Simulation summary

| compound | symmetry | system | theory | coefficient of linear thermal expansion (CLTE) at 300 K from MD simulations using a universal machine-learning potential [×10⁻⁶ K⁻¹] |
|---|---|---|---|---|
| K2PdAs2 | Cmcm, No. 63 | temperature: 1200 | PET-MAD, by classical dynamics at 300 K | 30.6 |